First-principles data

Compound; System; Theory; Remark; Result
bcc Mo symmetric tilt GB (Σ57, rotation axis [11̄0], GB plane (558)); -; DFT (r2SCAN); not checked against measurements; interfacial work of separation 4.72 J m⁻²
Cu/Cu via interface, fcc (111) on both sides, with 3 B atoms/nm² at the interface; stack given from the bottom upwards, close-packed rows parallel, two leads in alignment; RPBE; "the same calculation in r2SCAN missed its lab check; an idealized interface"; W_sep at the weakest cut 2.17 J m⁻²
body-centred cubic W(001) / O / body-centred cubic W(001) stack with O at 14.9 × 10¹⁴ cm⁻²; lower layer first, close-packed rows parallel; RPBE; "the same calculation in r2SCAN missed its lab check; an idealized interface"; W_sep at the weakest cut 1.57 J m⁻²
Rh/Rh via interface, fcc (111) on both sides, with 3.6 F atoms/nm² at the interface; stack given from the bottom upwards, close-packed rows parallel, two leads in alignment; DFT-PBEsol; "the same calculation in r2SCAN missed its lab check; an idealized interface"; W_sep at the weakest cut 3.23 J m⁻²